Bi4Cd2PbSi (I-42m, #121) by PET-OMat-S (machine-learned potential) -> volume 38.2 Å³ per atom
AuPdSb2 (P-3m1, #164), at 1 GPa by r2SCAN meta-GGA -> volume 22.0 Å³ per atom
CoFeSn (P3m1, #156) by PET-OMat-S (machine-learned potential) -> volume 14.1 Å³ per atom
OV3 (I-42m, #121) by DFT (PBEsol) -> volume 10.9 Å³ per atom